At the SG4 level, Pd3Si [Pm-3m] shows a mean density of states in a window of roughly ±0.2 eV centred on E<sub>F</sub> of 0.297 states/eV per atom, an average electron speed at the Fermi level of 2.370 10⁵ m/s, a Hill-averaged shear modulus G<sub>H</sub> of 76.23 GPa, a polycrystalline Young's modulus (Hill) of 204.2 GPa, an elastic stiffness constant C<sub>11</sub> of 281.9 GPa and an elastic stiffness constant C<sub>12</sub> of 176.4 GPa.
At the PBEsol+SOC level, tetragonal CrRhAu [P4/nmm, No. 129] (remark: not the ground state; doubtful) shows a mean density of states in a window of roughly ±0.2 eV centred on E<sub>F</sub> of 1.055 states/eV per atom.
At the SCAN level, HfTiNbN3 [P3m1] shows a mean density of states in a window of roughly ±0.2 eV centred on E<sub>F</sub> of 0.371 states/eV per atom.
According to DFT (LDA), Nb5Mo4Co [P4/mmm] has a mean density of states in a window of roughly ±0.2 eV centred on E<sub>F</sub> of 0.796 states/eV per atom.
According to DFT (r2SCAN), tetragonal Mo<sub>3</sub>Si<sub>2</sub> [P4/mbm, No. 127] has a mean density of states in a window of roughly ±0.2 eV centred on E<sub>F</sub> of 0.593 states/eV per atom, a Hill-averaged shear modulus G<sub>H</sub> of 99.17 GPa, a polycrystalline Young's modulus (Hill) of 261.9 GPa, an elastic stiffness constant C<sub>11</sub> of 341.3 GPa, an elastic stiffness constant C<sub>12</sub> of 224.1 GPa and an elastic stiffness constant C<sub>13</sub> of 183.8 GPa.
At the optB88-vdW level, tetragonal Sr<sub>4</sub>Cd<sub>5</sub>La [P4/mmm, No. 123] shows a mean density of states in a window of roughly ±0.2 eV centred on E<sub>F</sub> of 0.800 states/eV per atom.
According to AM05, tetragonal Np [P4/nmm, No. 129] (+3% equibiaxial strain in (001), other strain components zero) has a mean density of states in a window of roughly ±0.2 eV centred on E<sub>F</sub> of 2.685 states/eV per atom.
At the DFT (LDA) level, tetragonal Ta<sub>2</sub>Ni<sub>3</sub> [P4/nmm, No. 129] (biaxially strained by +1% in the (001) plane) shows a mean density of states in a window of roughly ±0.2 eV centred on E<sub>F</sub> of 0.496 states/eV per atom, an energy relative to the unstrained structure of 3.329 meV atom⁻¹ and an average in-plane normal stress (+ tensile, − compressive) of 4.191 GPa.
According to SCAN+rVV10, rhombohedral HfTi<sub>3</sub>CrC<sub>5</sub> [R3m, No. 160] has a mean density of states in a window of roughly ±0.2 eV centred on E<sub>F</sub> of 0.287 states/eV per atom.
At the DFT (LDA) level, cubic ZrRu<sub>2</sub>Sn [Fm-3m, No. 225] shows a mean density of states in a window of roughly ±0.2 eV centred on E<sub>F</sub> of 0.115 states/eV per atom, a Hill-averaged shear modulus G<sub>H</sub> of 113.8 GPa, a polycrystalline Young's modulus (Hill) of 291.8 GPa, an elastic stiffness constant C<sub>11</sub> of 372.9 GPa, an elastic stiffness constant C<sub>12</sub> of 148.8 GPa and an elastic stiffness constant C<sub>44</sub> of 114.9 GPa.
According to DFT-PBEsol, monoclinic Y<sub>4</sub>AsSb<sub>2</sub>Se [P2/m, No. 10] has a mean density of states in a window of roughly ±0.2 eV centred on E<sub>F</sub> of 0.246 states/eV per atom, a Hill-averaged shear modulus G<sub>H</sub> of 45.76 GPa, a polycrystalline Young's modulus (Hill) of 113.8 GPa, a ν<sub>VRH</sub> of 0.244, a longitudinal sound velocity v<sub>l</sub> (polycrystalline) of 4.735 km s⁻¹ and an aggregate shear-wave velocity V<sub>S</sub> of 2.757 km s⁻¹.
According to AM05, W2Ta3C5 [R-3m] (on the lattice of W2Zr3C5) has a mean density of states in a window of roughly ±0.2 eV centred on E<sub>F</sub> of 0.433 states/eV per atom.
According to optB86b-vdW, VRu [Imma] has a mean density of states in a window of roughly ±0.2 eV centred on E<sub>F</sub> of 0.937 states/eV per atom and an average electron speed at the Fermi level of 3.541 10⁵ m/s.
At the HLE17 level, Ba2SnIn [Cm] (-1.5% uniaxial strain along [100]) shows a mean density of states in a window of roughly ±0.2 eV centred on E<sub>F</sub> of 0.696 states/eV per atom and an average electron speed at the Fermi level of 3.252 10⁵ m/s.
According to DFT (r2SCAN), orthorhombic Ta<sub>2</sub>TiMoSi<sub>4</sub> [Pmm2, No. 25] (-1% [010] uniaxial strain) has a mean density of states in a window of roughly ±0.2 eV centred on E<sub>F</sub> of 0.412 states/eV per atom, an energy relative to the unstrained structure of 1.013 meV atom⁻¹ and a uniaxial stress (+ tensile, − compressive) of -1.884 GPa.
According to MN12-SX, tetragonal Sc<sub>3</sub>Au<sub>2</sub>In [P4/mmm, No. 123] has a mean density of states in a window of roughly ±0.2 eV centred on E<sub>F</sub> of 0.452 states/eV per atom.
At the mBEEF level, orthorhombic TiNb<sub>2</sub> [Cmcm, No. 63] shows a mean density of states in a window of roughly ±0.2 eV centred on E<sub>F</sub> of 1.421 states/eV per atom.
At the BEEF-vdW level, monoclinic Co<sub>5</sub>Ir<sub>2</sub> [C2/m, No. 12] shows a mean density of states in a window of roughly ±0.2 eV centred on E<sub>F</sub> of 1.569 states/eV per atom, a spin polarisation of the electronic states near the Fermi level of -7.23 % and a largest atomic spin magnetic moment of 1.301 μ_B.
According to DFT (r2SCAN), rhombohedral SbGa<sub>3</sub>P<sub>2</sub>As<sub>2</sub> [R3m, No. 160] has a mean density of states in a window of roughly ±0.2 eV centred on E<sub>F</sub> of 0.318 states/eV per atom.
At the hybrid DFT (HSE06) level, hexagonal Sc<sub>3</sub>PtCu<sub>2</sub>Al<sub>3</sub> [P-62m, No. 189] shows a mean density of states in a window of roughly ±0.2 eV centred on E<sub>F</sub> of 0.355 states/eV per atom.
At the HSEsol level, monoclinic CrRu<sub>2</sub>Ir<sub>6</sub> [C2/m, No. 12] shows a mean density of states in a window of roughly ±0.2 eV centred on E<sub>F</sub> of 0.656 states/eV per atom.
At the hybrid DFT (HSE06) level, tetragonal Sc<sub>3</sub>Pd<sub>2</sub>Hg [P4/mmm, No. 123] shows a mean density of states in a window of roughly ±0.2 eV centred on E<sub>F</sub> of 0.484 states/eV per atom.
At the BEEF-vdW level, SrHg2InBi [C2/m] (remark: doubtful) shows a mean density of states in a window of roughly ±0.2 eV centred on E<sub>F</sub> of 0.253 states/eV per atom.
According to DFT (LDA), HgS [Pm-3m] (on the lattice of PbS) has a mean density of states in a window of roughly ±0.2 eV centred on E<sub>F</sub> of 1.206 states/eV per atom and an average electron speed at the Fermi level of 3.842 10⁵ m/s.